crystal; space group; method; remark; mixing enthalpy with respect to P2 SnSiO4 and P2 SnGeO4 [meV atom⁻¹]
Sn3SiGe2O12; P2; HSE03; doubtful: it includes the strain energy of another functional's geometry; 5.095